DFT results

Q: What does DFT (PBEsol) give for Al3Pt2Lu (P6/mmm, #191)?
A: The ab-plane ρ × λ is 13.55 10⁻¹⁶ Ω m², the ρλ along the c-axis is 13.59 10⁻¹⁶ Ω m², the ν (Hill average) is 0.277, the longitudinal wave velocity of the polycrystalline aggregate is 4.811 km s⁻¹, the polycrystalline shear wave velocity is 2.672 km s⁻¹ and the Debye temperature from elastic constants is 345.6 K.

Task: estimate the DFT (PBEsol) result for CaCu2Ga3 (P6/mmm).
Answer: ab-plane ρ × λ 12.61 10⁻¹⁶ Ω m², ρλ along the c-axis 13.31 10⁻¹⁶ Ω m², ν (Hill average) 0.238, longitudinal wave velocity of the polycrystalline aggregate 4.998 km s⁻¹, polycrystalline shear wave velocity 2.932 km s⁻¹ and Debye temperature from elastic constants 381.6 K